Calculated properties

crystal  theory  energy from the start [eV]
Si: the Si(001) surface with 2 P and 4 H added, structure 15ad6c  Ours   (PBEsol)  -3.93